First-principles data

C10H8Cl2Fe in C2/c, monoclinic; HSE06 hybrid DFT; theoretical Eg 4.89 eV